Calculated properties

CoF6Rb2 (Fm-3m, cubic) ([001] axis strained uniaxially by -1.2%) was studied in DFT (r2SCAN), where its maximum local spin moment equals 3.467 μ_B, its strain-induced change in total energy equals 0.159 meV/atom and its σ (uniaxial, tension positive) equals -0.254 GPa. Within r²SCAN+D3(BJ), Hf3S2SeTe3 (R3, rhombohedral) is found to have an average volume per atom of 26.9 Å³/atom.